Computed values

[r2SCAN on HSE06 geometries] monoclinic HfO2 in P21/c, La on Hf's site, charge +2, spin 3/2, about C1 symmetry (remark: a lower, rearranged state exists): net spin on all the Hf atoms = -0.11 electrons, net spin on all the La atoms = 0.04 electrons, net spin on all the O atoms = 3.07 electrons